Calculated properties

WCo2Pt in I-4m2, (100) surface, 9.1 Å film by r²SCAN => mean NN distance 2.583 angstrom, extent of the slab's atomic coordinates along the surface normal 7.569 angstrom, minimum atomic pair distance r_min 2.535 angstrom